Computed values

crystal & system & method & remark & result \\
\hline
O vacancy in the interfacial region of orthorhombic HfO2(100) on amorphous Al2O3 & 0.1 Å into the orthorhombic HfO2 from interface 2, at a site bonded to 1 Al + 2 Hf & DFT-HSE06 & one site in one model & spin-only total magnetic moment of the supercell, charge state +1 1 μ_B; shortest interatomic distance across the vacant site, Al-Hf, for charge state q = +1 3.24 Å; maximum on-site spin moment from Hirshfeld partitioning, on Hf, charge state +1 0.23 μ_B \\
Se vacancy decorated with H near the amorphous Al2O3/monolayer WSe2 interface & 1.6 Å into the monolayer WSe2 from interface 1 & HSE06+D3(BJ) & one site in one model; the passivant doesn't stay bonded at the defect; the defect moves or rebonds away from this site; its depth differs with its charge & spin-only total magnetic moment of the supercell, charge state +1 0.00 μ_B; nearest-neighbour distance of the H atom (H–O), q = +1 0.958 Å; net atomic charge on the H atom from IAO population analysis, charge state +1 0.42 e \\
W_Zn + H near the interface of amorphous HfO2 on amorphous InGaZn4O7 & 0.3 Å into the amorphous HfO2 from interface 1 & DFT-HSE06 & one site in one model; the passivant doesn't stay bonded at the defect & spin-only total magnetic moment of the supercell, charge state +5 0.00 μ_B \\
Fe_int inside the layer in free-standing InSe monolayer & - & DFT-HSE06 & the same atoms are lower as another defect; such sites, shapes and spins missed their lab check & μ_spin, net, at charge 0 2 μ_B; shortest Fe–In interatomic distance at charge 0 2.66 Å; Bader (QTAIM) charge of the Fe atom, q = 0 -0.03 e; μ_spin, net, at charge -1 3 μ_B; shortest Fe–Se interatomic distance at charge -1 2.38 Å; Bader (QTAIM) charge of the Fe atom, q = -1 0.43 e \\
C dangling bond (backed by three Si, a C adatom over a second-layer C) with added H near the interface of nitrided SiO2 on the polar faces of 4H-SiC & 0.4 Å into the amorphous SiO2 from interface 1, the Si face, (0001), of 4H-SiC against nitrided SiO2 & DFT-HSE06 & one site in one model; the defect moves or rebonds away from this site & spin-only total magnetic moment of the supercell, charge state +1 1 μ_B; maximum on-site spin moment from Hirshfeld partitioning, on C, charge state +1 0.65 μ_B \\
interstitial O at the interface between SiO2 and Si0.5Ge0.5(001) strained to the Si lattice & 8.6 Å into the Si0.5Ge0.5 from interface 1, bonded to 2 Si at charge 0 & DFT-HSE06 & one site in one model & spin-only total magnetic moment of the supercell, charge state 0 0.00 μ_B; nearest-neighbour distance of the O atom (O–Si), q = 0 1.610 Å; net atomic charge on the O atom from IAO population analysis, charge state 0 -0.91 e \\
O vacancy with 2 H atoms added near the interface between orthorhombic Hf0.5Zr0.5O2(100) and amorphous SiO2 & 5.9 Å into the orthorhombic Hf0.5Zr0.5O2 from interface 1 & DFT-HSE06 & one site in one model & spin-only total magnetic moment of the supercell, charge state -1 1 μ_B; maximum on-site spin moment from Hirshfeld partitioning, on Zr, charge state -1 0.49 μ_B \\
an O vacancy with added 2 H near the interface of amorphous Al2O3 on SnO(001) & 1.1 Å into the amorphous Al2O3 from interface 1 & HSE06+D3(BJ) & one site in one model & spin-only total magnetic moment of the supercell, charge state +2 0.00 μ_B \\
one N atom on a free-standing trigonal-prismatic (1H) MoS2 monolayer with one upper-plane S atom exchanged for O & where it lands from below & rev-vdW-DF2 on r²SCAN+rVV10 geometries & - & total magnetization 1 μ_B \\
atomic Ni incorporated interstitially in silicon-rich a-SiN:H ([H] = 13 at.%) & charge +2, mean over cells' lowest sites & DFT-r2SCAN & the glass is a bond-switching model & total magnetisation 0.0 μ_B \\
near-interfacial V_Si center in a SiO2-on-Si(111) stack & 8.0 Å into the Si from interface 1, at a site bonded to 4 Si & DFT-HSE06 & one site in one model & spin-only total magnetic moment of the supercell, charge state -2 0.00 μ_B; smallest Si-Si interatomic distance across the vacant site (charge state -2) 2.53 Å \\
single Ne atom interacting with a free-standing graphene sheet with one C vacancy & at the transition state for passing through & HSE06-D3(BJ) on r²SCAN+rVV10 geometries & a lower path may be missing & total magnetization 2 μ_B; largest absolute site moment pointing against the main moment, in its PAW sphere 0.22 μ_B; magnitude of the largest atomic moment in its PAW sphere 0.63 μ_B \\
interstitial O atom in the vicinity of the a-HfO2/a-In3GaZn2O8 interface & 5.1 Å into the amorphous HfO2 from interface 1, bonded to 2 Hf + 1 O at charge 0, bonded to 3 Hf at charge -2 & DFT-HSE06 & one site in one model & spin-only total magnetic moment of the supercell, charge state 0 0.00 μ_B; nearest-neighbour distance of the O atom (O–O), q = 0 1.465 Å; net atomic charge on the O atom from IAO population analysis, charge state 0 -0.40 e \\
interstitial Si near the interface of HfO2/SiO2 on Si(001) & 1.7 Å into the amorphous SiO2 from interface 2, the first interface of SiO2 with HfO2, bonded to 2 O at charge +2, bonded to 3 O + 1 Si at charge 0 & DFT-HSE06 & one site in one model; the defect moves or rebonds away from this site & spin-only total magnetic moment of the supercell, charge state 0 0.00 μ_B; nearest-neighbour distance of the Si atom (Si–O), q = 0 1.609 Å; net atomic charge on the Si atom from IAO population analysis, charge state 0 1.28 e \\
near-interface V_N–H defect in the Al2SiO5/GaN(0001) stack & 0.8 Å into the GaN from interface 2, the N face, (000-1), of GaN against Al2SiO5 & DFT-HSE06 & one site in one model; its depth differs with its charge & spin-only total magnetic moment of the supercell, charge state -1 1 μ_B; nearest-neighbour distance of the H atom (H–Si), q = -1 1.447 Å; net atomic charge on the H atom from IAO population analysis, charge state -1 -0.21 e; maximum on-site spin moment from Hirshfeld partitioning, on Ga, charge state -1 0.21 μ_B \\
O-deficient site (V_O) with 2 H added, close to the a-Al2O3/a-SiO2 interface & 5.2 Å into the amorphous Al2O3 from interface 1 & DFT-HSE06 & one site in one model; the passivant doesn't stay bonded at the defect & spin-only total magnetic moment of the supercell, charge state +3 1 μ_B; maximum on-site spin moment from Hirshfeld partitioning, on Al, charge state +3 0.29 μ_B \\
oxygen vacancy with incorporated hydrogen near the interface between amorphous ZrO2 and the amorphous SiO2 beneath it & 1.2 Å into the amorphous ZrO2 from interface 1 & DFT-HSE06 & one site in one model; the passivant doesn't stay bonded at the defect & spin-only total magnetic moment of the supercell, charge state +2 1 μ_B; nearest-neighbour distance of the H atom (H–O), q = +2 0.967 Å; net atomic charge on the H atom from IAO population analysis, charge state +2 0.39 e; maximum on-site spin moment from Hirshfeld partitioning, on Zr, charge state +2 0.33 μ_B \\
single Co adatom on a freestanding 1T-SnS2 monolayer & - & DFT-HSE06 & such sites, shapes and spins missed their lab check & μ_spin, net, at charge +2 3 μ_B; shortest Co–S interatomic distance at charge +2 2.28 Å; Δz of Co above the outermost atomic plane (q = +2) 1.15 Å; Bader (QTAIM) charge of the Co atom, q = +2 1.05 e; μ_spin, net, at charge +1 2 μ_B; shortest Co–S interatomic distance at charge +1 2.25 Å \\
substitutional B on the Si site near the Si3N4 surface covered with SiO2 & 0.8 Å into the amorphous SiO2 from interface 2, at a site bonded to 1 N + 3 O & DFT-HSE06 & one site in one model & spin-only total magnetic moment of the supercell, charge state 0 1 μ_B; nearest-neighbour distance of the B atom (B–O), q = 0 1.427 Å; net atomic charge on the B atom from IAO population analysis, charge state 0 0.61 e; maximum on-site spin moment from Hirshfeld partitioning, on N, charge state 0 0.61 μ_B \\
V_Ga near the interface of HfO2 with the (0001) face of GaN & 6.1 Å into the GaN from interface 1, the Ga face, (0001), of GaN against HfO2, at a site bonded to 4 N & DFT-HSE06 & one site in one model; the defect moves or rebonds away from this site & spin-only total magnetic moment of the supercell, charge state +2 1 μ_B; smallest N-N interatomic distance across the vacant site (charge state +2) 1.43 Å; maximum on-site spin moment from Hirshfeld partitioning, on N, charge state +2 0.59 μ_B \\
Ti_int inside the layer in free-standing TiS3 monolayer & - & DFT-HSE06 & the same atoms are lower as another defect; the spin is unsure; such sites, shapes and spins missed their lab check & μ_spin, net, at charge +1 3 μ_B \\
O-vacancy defect with SH added, near the a-SiO2/a-InGaZnO4 heterointerface & 1.3 Å into the amorphous InGaZnO4 from interface 1 & DFT-HSE06 & one site in one model; the passivant doesn't stay bonded at the defect & spin-only total magnetic moment of the supercell, charge state +1 0.00 μ_B \\
V_Ge near the SiO2/Si0.25Ge0.75(001) interface (Si0.25Ge0.75 strain-relaxed) & 2.1 Å into the Si0.25Ge0.75 from interface 2, at a site bonded to 2 Ge + 2 Si & DFT-HSE06 & one site in one model; the carrier is trapped on other atoms nearby & spin-only total magnetic moment of the supercell, charge state -1 1 μ_B; shortest interatomic distance across the vacant site, Si-Ge, for charge state q = -1 2.49 Å; maximum on-site spin moment from Hirshfeld partitioning, on Ge, charge state -1 0.39 μ_B \\
As substituting for Ga near the pseudomorphic In0.5Ga0.5As/InP(001) interface & 5.2 Å into the In0.5Ga0.5As from interface 1, at a site bonded to 4 As & DFT-HSE06 & one site in one model & spin-only total magnetic moment of the supercell, charge state +1 1 μ_B; nearest-neighbour distance of the As atom (As–As), q = +1 2.535 Å; net atomic charge on the As atom from IAO population analysis, charge state +1 0.25 e; maximum on-site spin moment from Hirshfeld partitioning, on As, charge state +1 0.17 μ_B \\
V_Ga near the interface of pseudomorphic Al0.25Ga0.75N on GaN(0001) & 4.2 Å into the Al0.25Ga0.75N from interface 1, the Ga face, (0001), of GaN against Al0.25Ga0.75N, at a site bonded to 4 N & DFT-HSE06 & one site in one model; the defect moves or rebonds away from this site & spin-only total magnetic moment of the supercell, charge state +3 0.00 μ_B; smallest N-N interatomic distance across the vacant site (charge state +3) 1.26 Å \\
C_O + H near the interface of amorphous Al2O3 on amorphous In3GaZn2O8 & 0.3 Å into the amorphous Al2O3 from interface 1 & DFT-HSE06 & one site in one model; its depth differs with its charge & spin-only total magnetic moment of the supercell, charge state +3 0.00 μ_B \\
Cl substituting for the O of an O dangling bond backed by a single Hf, near the a-HfO2/monolayer MoS2 interface & 2.0 Å into the amorphous HfO2 from interface 1 & HSE06+D3(BJ) & one site in one model & spin-only total magnetic moment of the supercell, charge state 0 0.00 μ_B; nearest-neighbour distance of the Cl atom (Cl–Hf), q = 0 2.380 Å; net atomic charge on the Cl atom from IAO population analysis, charge state 0 -0.39 e \\
near-interface V_N–O defect in the Al2O3/Al0.25Ga0.75N(0001) stack & 1.5 Å into the Al0.25Ga0.75N from interface 1, the Ga face, (0001), of Al0.25Ga0.75N against Al2O3 & DFT-HSE06 & one site in one model & spin-only total magnetic moment of the supercell, charge state +1 0.00 μ_B; nearest-neighbour distance of the O atom (O–Al), q = +1 1.928 Å; net atomic charge on the O atom from IAO population analysis, charge state +1 -0.73 e \\
near-interfacial V_Si center in a HfO2-on-Si(001) stack & 0.3 Å into the Si from interface 2, the lower (001) face of Si against HfO2, at a site bonded to 2 O + 2 Si & DFT-HSE06 & one site in one model & spin-only total magnetic moment of the supercell, charge state 0 0.00 μ_B; shortest interatomic distance across the vacant site, O-Si, for charge state q = 0 1.65 Å \\
Ga vacancy with added H near the interface of amorphous SiO2 on β-Ga2O3(-201) & 2.5 Å into the β-Ga2O3 from interface 1 & DFT-HSE06 & one site in one model & spin-only total magnetic moment of the supercell, charge state +1 1 μ_B; nearest-neighbour distance of the H atom (H–O), q = +1 0.968 Å; net atomic charge on the H atom from IAO population analysis, charge state +1 0.41 e; maximum on-site spin moment from Hirshfeld partitioning, on O, charge state +1 0.69 μ_B \\
oxygen vacancy with incorporated nitrogen near the interface between amorphous Al2O3 and the amorphous InGaZnO4 beneath it & 2.0 Å into the amorphous Al2O3 from interface 2 & DFT-HSE06 & one site in one model; the passivant doesn't stay bonded at the defect & spin-only total magnetic moment of the supercell, charge state +5 0.00 μ_B; nearest-neighbour distance of the N atom (N–O), q = +5 1.224 Å; net atomic charge on the N atom from IAO population analysis, charge state +5 0.38 e \\
V_N–H pair near the Si3N4/Al0.25Ga0.75N heterointerface on the polar faces & 1.4 Å into the Al0.25Ga0.75N from interface 1, the metal face, (0001), of Al0.25Ga0.75N against Si3N4 & DFT-HSE06 & one site in one model & spin-only total magnetic moment of the supercell, charge state -2 0.00 μ_B; nearest-neighbour distance of the H atom (H–Ga), q = -2 1.673 Å; net atomic charge on the H atom from IAO population analysis, charge state -2 -0.14 e \\